Calculated properties

## orthorhombic GeAsSe (Pnna), P interstitial
HSE06 results
nearest-neighbour distance dNN of P (neighbour: As), charge +1: 2.33 Å
nearest-neighbour distance dNN of P (neighbour: Se), charge 0: 2.24 Å
nearest-neighbour distance dNN of P (neighbour: Se), charge -1: 2.22 Å